gaseous Be(OH), name: hydroxoberyllium / binary-encounter-Bethe (BEB) theory on G0W0 levels//ωB97X-D3(BJ) (remark: not checked against measurements) / electron-impact ionization rate constant (Maxwellian EEDF, Te = 2 eV) 2.8e-16 m³/s / electron-impact ionization rate constant (Maxwellian EEDF, Te = 3 eV) 1.6e-15 m³/s / electron-impact ionization rate constant (Maxwellian EEDF, Te = 5 eV) 8.1e-15 m³/s / electron-impact ionization rate constant (Maxwellian EEDF, Te = 10 eV) 3.4e-14 m³/s